{"formula": "InGaZnO4 in the amorphous phase", "case": "O atom (neighbours Ga at 1.90 Å (which has 4 O), Zn at 2.00 Å (4 O), Zn at 2.06 Å (3 O), Zn at 2.10 Å (4 O); 3.1 Å from the defect) at an O vacancy holding one H (charge 0; as H on metal; the missing O was bonded to 3 In and 1 Zn; nearest metals Zn at 1.8 Å, In at 1.9 Å, In at 2.3 Å, In at 2.3 Å and Ga at 3.5 Å)", "xc": "HSE06 on r2SCAN geometries", "remark": "a learned potential made the glass; it may ionize in a larger cell; this form is never the stable one in HSE06", "net s spin on the atom (in its PAW sphere) [electrons]": 0.008, "net p spin on the atom (in its PAW sphere) [electrons]": 0.022}